formula  symmetry  case  functional  remark  result
(010) Hf5ScC6 surface  C2/m, No. 12  9.8-Å-thick slab  HSE06  -  computed bandgap energy 0.00 eV
PtY2Te  -  (11-20) film, film thickness ~10 Å, plane indexed on the ordered lattice, Ir replacing the outermost Pt atoms  r2SCAN  -  computed bandgap energy 0.00 eV
GdB2  -  (11-20) film, roughly 8 Å in thickness, outermost Gd sites occupied by Hf  PBEsol  -  vacuum work function 4.18 eV
Cu2Y2O5  C2/m, No. 12  -  MACE-MPA-0 (machine-learned potential)  -  Voigt–Reuss–Hill shear modulus 52.23 GPa; Young's modulus (Voigt–Reuss–Hill average) 138.4 GPa; ν_VRH 0.325; polycrystalline longitudinal elastic wave velocity vl 5.982 km/s; polycrystalline transverse sound velocity 3.048 km/s; Debye temperature (elastic) 436.6 K
Ge5SSe3Te  R3m  Ga substituting for Ge (next to 3 S), 1 in 20  LDA  -  energy of substitution -0.32 eV
GaCo4Y4  C2/m, No. 12  neutral missing cobalt atom (10-fold site), 27-atom host supercell, chemical potentials taken from the elemental phases  HSE06  doubtful: it includes the strain energy of another functional's geometry  formation energy 0.02 eV
PbCuY  -  (10-10) film, roughly 8 Å in thickness, outermost Cu sites occupied by Ag  HSE06  -  density of states within about 0.2 eV of the Fermi energy 0.462 states/eV per atom
WC-type MoP  -  molybdenum-site ruthenium, 1/27 substitution  r²SCAN-L  doubtful: it includes the strain energy of another functional's geometry  energy of substitution 0.84 eV